First-principles data

| compound | case | method | remark | result |
|---|---|---|---|---|
| porous organosilicate glass (SiCOH) with a CH3:Si ratio of 2:3 (Si27C18O45H54 model) | reaction Si-CH3 + HBr → Si-Br + CH4 of one molecule with one Si-CH3 bond, scission of one 1.84 Å bond chosen for its low-energy product, with 3 O and 1 C around the attacked silicon and 3 H and 1 Si around the leaving carbon, whose other bonds lie 110°, 111° and 111° from it | r2SCAN+rVV10 | the glass is a bond-switching model | ZPE correction to the energy of the reactant complex (relative to the isolated molecule and pristine glass) 0.04 eV; ZPE(TS) − ZPE(free gas) − ZPE(empty glass) 0.09 eV; zero-point contribution to the reaction energy (referenced to the isolated molecule and the empty glass, by-product in the gas phase) 0.08 eV |
| vitreous SrTiO3 | reaction Ti-O + H2 → Ti-H + H-O of one molecule with one Ti-O bond, for cleavage of one typical 1.99 Å bond between the Ti under attack (bound to 5 O) and the departing O (bound to 2 Ti and 2 Sr, at 86°, 97° and 101° to that bond) | r2SCAN+rVV10 | a learned potential made the glass | ZPE correction to the energy of the reactant complex (relative to the isolated molecule and pristine glass) 0.19 eV |
| amorphous WO3 | reaction W-O + H2O → W-OH + H-O of one molecule with one W-O bond, at one 1.69 Å bond picked as typical, with the attacked W bonded to 5 O, and the leaving O to 1 W | r2SCAN+rVV10 | a learned potential made the glass; its cells are open ones, with large voids | ZPE correction to the energy of the reactant complex (relative to the isolated molecule and pristine glass) 0.12 eV |
| Si32P4O74 model of phosphosilicate glass with one phosphorus atom per eight silicon atoms | reaction P=O + HCl → P(Cl)-OH of one molecule with one P=O bond, 1.45 Å P=O bond (chosen for low TS and low product), P attacked with 4 O neighbours, the O of the double bond with 1 P neighbours | r2SCAN+rVV10 | the glass is a bond-switching model | ZPE correction to the energy of the reactant complex (relative to the isolated molecule and pristine glass) 0.08 eV; zero-point energy correction to the reaction energy (relative to the free gas and the empty glass) 0.16 eV |
| amorphous HfSiO4 | reaction Si-O + H2S → Si-SH + H-O of one molecule with one Si-O bond, at one 1.66 Å bond picked as typical, with the attacked Si bonded to 4 O, and the leaving O to 1 Si and 2 Hf at angles of 100° and 101° to the bond | r2SCAN+rVV10 | a learned potential made the glass | ZPE correction to the energy of the reactant complex (relative to the isolated molecule and pristine glass) 0.10 eV |
| vitreous GeSe2 | reaction Se-Se + HCl → Se-Cl + H-Se of one molecule with one Se-Se bond, d(Se–Se) = 2.35 Å for a single typical bond, attacked Se: 1 Se, 1 Ge, leaving Se: 1 Se, 1 Ge, 96° to the bond | r2SCAN+rVV10 | a learned potential made the glass | ZPE correction to the energy of the reactant complex (relative to the isolated molecule and pristine glass) 0.04 eV |
| amorphous SiOCN containing 11 atomic percent hydrogen (modeled as Si40O40N18C10H14) | reaction Si-C + HCl → Si-Cl + H-C of one molecule with one Si-C bond, single typical site, bond length 2.02 Å, target Si coordination: 2 O and 2 C, leaving C coordination: 4 Si, angles to the bond at C: 100°, 110°, 122° | r2SCAN+rVV10 | the glass is a bond-switching model | ZPE correction to the energy of the reactant complex (relative to the isolated molecule and pristine glass) 0.05 eV |
| amorphous Ga2O3 | reaction Ga-O + H2 → Ga-H + H-O of one molecule with one Ga-O bond, at one 1.87 Å bond picked as typical, with the attacked Ga bonded to 4 O, and the leaving O to 3 Ga at angles of 111° and 121° to the bond | r2SCAN+rVV10 | a learned potential made the glass; other bonds change too | ZPE correction to the energy of the reactant complex (relative to the isolated molecule and pristine glass) 0.21 eV |